Within r2SCAN meta-GGA, monoclinic Ca5Au2 in No. 15 is found to have a daylight through a 10 nm film of 46 %, a width of hyperbolic range of 0.00 eV and a mean interband ε2 from 800 to 2500 nm of 30.

Rb2Al2O(PO4)2 in P-1 was studied in r2SCAN meta-GGA, where its quadrupole coupling size (Al) equals 8.62 MHz, its highest NQR line (Al) equals 2.58 MHz, its field gradient Vzz (P) equals -4.46 ×10²¹ V/m² and its field gradient's asymmetry (P) equals 0.16.

Within r2SCAN meta-GGA, tetragonal BaFeAm2S5 in No. 140 is found to have a states at Fermi level with spin-orbit coupling of 0.91 per eV per atom.

Within r2SCAN meta-GGA, tetragonal La2Rh4BiSb3 in No. 115 is found to have a net spin moment (with spin-orbit coupling) of 0.84 μB per formula unit.

tetragonal YMgPd5As2 in No. 123 was studied in r2SCAN meta-GGA, where its reflectance (450 nm) equals 50 %, its reflectance (550 nm) equals 58 %, its reflectance (633 nm) equals 62 % and its reflectance (650 nm) equals 63 %.

NbCrPd14 in P4/mmm was studied in r2SCAN meta-GGA, where its mean Bader charge (Nb) equals 1.58 e, its mean Bader charge (Cr) equals 1.05 e and its mean Bader charge (Pd) equals -0.19 e.

monoclinic BaFeGe2 in No. 12 was studied in r2SCAN meta-GGA, where its net magnetic moment equals 0.00 μB/atom.

Within r2SCAN meta-GGA, tetragonal K4YPu3O12 in No. 139 is found to have a net magnetic moment of 0.25 μB/atom.

Within r2SCAN meta-GGA, tetragonal Sc2CrAlC in No. 123 is found to have a nearest neighbours (Cr–C) of 1.99 Å, a nearest neighbours (Sc–C) of 2.25 Å and a nearest neighbours (Sc–Al) of 3.00 Å.

cubic NbCo7 in No. 225 was studied in r2SCAN meta-GGA, where its unscreened plasma energy of free electrons equals 3.74 eV, its lowest plasmon equals 11.73 eV, its plasmonic quality −ε1/ε2 at 633 nm equals 0.20, its sunlight absorbed by an opaque piece equals 35 %, its daylight through a 10 nm film equals 15 % and its mean interband ε2 from 800 to 2500 nm equals 55.

cubic ErTl3 in No. 221 was studied in r2SCAN meta-GGA (remark: 4f levels left out), where its calculated band gap equals 0.00 eV.

Within r2SCAN meta-GGA, WPd2 in Immm is found to have a mean Bader charge (W) of 0.90 e and a mean Bader charge (Pd) of -0.45 e.